When an isolated pair of neutral Mo and Xe atoms (lowest electronic state found, classical scattering by the repulsive part of the potential, by centre-of-mass energy) is calculated with scalar-relativistic LDA (remark: not checked against measurements), the momentum-transfer cross section (at 100 eV) is 5.68 Å², the momentum-transfer cross section (at 300 eV) is 3.57 Å², the momentum-transfer cross section (at 1000 eV) is 1.94 Å² and the momentum-transfer cross section (at 3000 eV) is 1.05 Å².
We ran r²SCAN on a Ga atom (bonded to 4 O at 1.80 to 1.94 Å) in low-density a-InGaZnO₄ (ρ = 5.53 g/cm³) (defect-free, melt-quenched sample 2) (remark: such values missed their lab check; a learned potential made the glass; the sign means little, as η is near 1) and found that its quadrupole coupling C_Q of ⁷¹Ga is -21.4 MHz and its field-gradient asymmetry η is 0.96.
When the reaction HI* + O* → OH* + I* on Ni/Si-terminated NiSi(010) (axes b < a < c) is calculated with harmonic transition-state theory on rev-vdW-DF2 (remark: this method missed its lab check on barriers; a lower minimum lies just before the saddle), the log10 of the forward rate constant in s⁻¹ (200 °C, per site at unit coverages) is 11.6, the log10 of the forward rate constant in s⁻¹ (300 °C, per site at unit coverages) is 11.7 and the log10 of the forward rate constant in s⁻¹ (400 °C, per site at unit coverages) is 11.8.
We ran PBEsol on rescaled r²SCAN geometries on H at a vacancy trap on the C sublattice of TiC [Fm3̄m] (remark: not checked against measurements) and found that its log10 of the vacancies per host atom needed to trap half of the H (100 °C) is -27.0, its log10 of the vacancies per host atom needed to trap half of the H (400 °C) is -14.9 and its log10 of the vacancies per host atom needed to trap half of the H (800 °C) is -9.3.
We ran GGA-PBEsol on WHfSi [Pnma] (r²SCAN meta-GGA geometry, axes labelled c, a, b from longest to shortest) and found that its ballistic conductance per area (across the (111) plane) is 0.353 ×10¹⁵ S/m².
We ran HISS on N on Al's site in wurtzite AlN [P63mc] (net spin 1 μB at charge -3 and 0 μB at charge -4, in a metastable form at charge -3) (remark: an unsure charge correction; such values missed their lab check) and found that its relaxation energy (charge -3, from the geometry of charge -4) is 1.75 eV and its relaxation energy (charge -4, from the geometry of charge -3) is 1.33 eV.
When a Zn atom (bonded to 4 O; 3.63 Å from the defect) at interstitial H (charge +1; as a hydroxyl; nearest metals Ga at 2.3 Å, In at 2.4 Å, Ga at 2.5 Å, Ga at 2.8 Å and In at 3.0 Å) in amorphous In-Ga-Zn-O (In:Ga:Zn = 2:1:1) is calculated with r²SCAN (remark: such values missed their lab check; a learned potential made the glass), the quadrupole coupling C_Q of ⁶⁷Zn is -35.1 MHz and the field-gradient asymmetry η is 0.63.
When Ti replacing Al in ordered Sc₀.₁₂₅Al₀.₈₇₅N [Cm] (ordered compound, not a random alloy, Wyckoff site 2a, 4 × N at d_avg = 1.91 Å) is calculated with r²SCAN with HSE06 band edges (remark: less sure for a partly filled d or f shell; the host's gap may be too narrow; this method missed its lab check), the transition level above valence band (+1/0) is 3.76 eV, the transition level below conduction band (+1/0) is 1.58 eV, the transition level above valence band (0/-1) is 4.72 eV and the transition level below conduction band (0/-1) is 0.63 eV.
When C on O's site next to a vacancy of O in HfZrO4 [Pc] (polar orthorhombic phase, Hf and Zr in alternate (001) planes, charge +1, spin 1/2, on the O site with 2 Hf and 2 Zr at a mean 2.19 Å and the O site with 2 Hf and 2 Zr at a mean 2.19 Å, about C1 symmetry, nucleus: Hf with 5 O at 2.04 to 2.20 Å and 1 C at 2.19 Å, 2.19 Å from the atom with the most spin) is calculated with PBEsol on HSE06 geometries (remark: this charge is never the stable one; the isotropic part lacks core polarization), the isotropic ¹⁷⁷Hf hyperfine coupling a is -16.9 MHz and the axial ¹⁷⁷Hf hyperfine coupling b (A∥ = a + 2b) is 0.86 MHz.
When the aqueous equilibrium [Fe(H2O)6]²⁺ + NO3⁻ ⇌ [Fe(NO3)(H2O)5]⁺ + H2O (ligand, in any protonation state: nitrate) is calculated with r²SCAN-D4/SMD//B3LYP-D4 with no outer waters (remark: the same calculation in ωB97M-V/SMD missed its lab check; the method's mean absolute error on like measurements is 8.8 log units), the log10 of the binding constant at 25 °C is 2.3.
We ran CCSD(T)//ωB97X-D3(BJ) on the gas-phase dissociative electron attachment e⁻ + ZnMe(nPr) → Zn(nPr)⁻ + CH3 (remark: not checked against measurements) and found that its thermochemical threshold energy at 0 K is 2.29 eV.
When a free-standing α-PbO₂-type (Pbcn) GeO₂(001) slab with 5 cation layers (indexed with a = 4.3 Å, b = 5.3 Å, c = 4.8 Å, no adsorbates) is calculated with r²SCAN on r²SCAN+rVV10 geometries (remark: not checked against measurements), the surface energy (mean of both faces) is 1.41 J/m², the energy relative to the bulk rutile (P42/mnm) phase is 512.9 meV per cation, the energy of the crystal that it was cut from relative to the bulk rutile (P42/mnm) phase is 108.8 meV per cation and the magnitude of the difference between its faces' vacuum levels is 0.00 eV.
When 1/2[111̄](112) slip in GaNi [Pm3̄m] is calculated with LDA on r²SCAN geometries (remark: not checked against measurements; the energy rises all the way to the end), the unstable stacking fault energy (relaxed only along the normal) is 735 mJ/m².
We ran ωB97M-V//ωB97X-D3(BJ) on gas-phase GeHFCl₂ fragmenting into GeFCl₂ and atomic hydrogen (remark: not checked against measurements) and found that its bond dissociation energy at 0 K is 3.37 eV.
We ran RPBE//rev-vdW-DF2 on the CH₃CH(CH₃)NC* + O* → CH₃CH(CH₂)NC* + OH* step on the (111) surface of Ni and found that its activation barrier from the separately adsorbed reactants is 1.98 eV.
We ran GGA-PBEsol on La-substituted wurtzite AlN (33.3% cation-site substitution) ((0001) film, +1% biaxial strain, one Al₃₂La₁₆N₄₈ SQS) (remark: not checked against measurements) and found that its lattice constant a is 3.410 Å and its lattice constant c is 5.340 Å.